Simulation summary

Co3Mg3Si8 (No. 216) by r2SCAN meta-GGA -> DOS(EF) 0.40 per eV per atom
Cs2VCl4F2 (C2/m) by r2SCAN+U+rVV10 -> ΔE to next VB (same spin) 0.20 eV